Computed values

| Formula | Space group | Theory | Result |
|---|---|---|---|
| monoclinic ordered Sn0.625Ge0.125Si0.25 | Cm, no. 8 | GGA-PBE | density 4.909 g/cm³; mean distance to the nearest neighbour 2.667 Å; lattice constant a 14.66 Å; lattice constant b 4.416 Å; lattice constant c 7.663 Å; β of the conventional cell 99.98 ° |
| CdHg3Te4 | P-43m | GGA-PBE | density 6.920 g/cm³; mean distance to the nearest neighbour 2.875 Å; lattice constant a 6.648 Å; mean distance from Hg to its 4 nearest neighbours 2.881 Å; mean distance from Cd to its 4 nearest neighbours 2.872 Å |